Calculations on the gas-phase ligand exchange TaCl5 + SiH3N(CH3)2 → Ta(N(CH3)2)Cl4 + SiH3Cl with ωB97X-D3(BJ) yield a Ta-N distance (new bond, first product) of 1.90 Å, a Ta–N Mayer bond order in the first product (new bond) of 1.35, a q_Ta (Hirshfeld, product 1) of 0.63 e, a distance between the newly bonded Si and Cl atoms in the second product of 2.05 Å, a MBO of the newly formed Si–Cl bond in product 2 of 1.13 and a Hirshfeld charge of the silicon atom in the second product of 0.34 e.

With ωB97X-D3(BJ), we obtain for gaseous Ta(NtBu)Cl⁺ (doublet, cation of: (tert-butylimido)chlorotantalum) a Ta–N distance of 1.711 Å, a Ta–Cl distance of 2.222 Å and a bond angle ∠(Cl–Ta–N) of 105 deg.

With PBE0-D3(BJ), we obtain for gaseous Ta(NtBu)(OH)3 a central-atom-to-ligand Ta-N distance of 1.760 Å, a central-atom-to-ligand Ta-O distance of 1.909 Å, an intrinsic atomic orbital charge on the central Ta of 1.65 e and a Bader charge of the central Ta atom of 2.77 e.

Calculations on gaseous Ta(NtBu)F3⁺ (doublet, cation of: (tert-butylimido)trifluorotantalum) with ωB97X-D3(BJ) yield a Ta–N distance of 1.849 Å, a distance between the central Ta atom and a coordinating F atom of 1.836 Å, a minimum bond angle θ(F–Ta–F) of 107 deg, a largest F–Ta–F bond angle of 114 deg, a narrowest F–Ta–N angle of 107 deg and a widest F–Ta–N angle of 108 deg.

With PBE0-D3(BJ), we obtain for gaseous Ta(NtBu)I3 a central-atom-to-ligand Ta-N distance of 1.732 Å, a central-atom-to-ligand Ta-I distance of 2.641 Å, an intrinsic atomic orbital charge on the central Ta of 0.94 e and a Bader charge of the central Ta atom of 2.10 e.

Calculations on gaseous Ta(NtBu)(OtBu)3 with PBE0-D3(BJ) yield a central-atom-to-ligand Ta-N distance of 1.774 Å, a central-atom-to-ligand Ta-O distance of 1.893 Å, an intrinsic atomic orbital charge on the central Ta of 1.60 e and a Bader charge of the central Ta atom of 2.76 e.

Calculations on gaseous Ta(NMe2)2 with PBE0-D3(BJ) yield a central-atom-to-ligand Ta-N distance of 1.929 Å, an intrinsic atomic orbital charge on the central Ta of 0.42 e and a Bader charge of the central Ta atom of 1.07 e.

With B3LYP-D4/C-PCM, we obtain for the first intermediate in the aqueous cleavage of the Ta-N bond of TaO(OH)2-NHTaO(OH)2 (a cluster model of the oxidised surface of a nitride of Ta) by H2O2 (keeping its O-O bond) (3 further explicit waters, etchant at 1 mol/L, a path on which the metal first binds the new group; at this point: with the bond whole and a new group other than water on the metal) an internuclear distance of the scissile Ta–N bond to the leaving group of 2.288 Å.